Calculated properties

At the PBEsol ΔSCF on r²SCAN+rVV10 geometries level, a surface W atom (bonded to 10 W, and to P of the adsorbate; level with the adsorbate-free surface's top heavy atom) beside reacted BuPO3H2 (split into C4H10O2P (on W) and OH (on W)) on clean W(110) surface (coverage 0.67 × 10¹⁴ cm⁻²) (remark: its lab check passed, but had no case like this; other products may be lower) shows a W 4f7/2 BE (vs. E_F, one-point calibration to experiment) of 30.91 eV and a W 4f7/2 relative binding energy (substrate line set to zero) of -0.48 eV.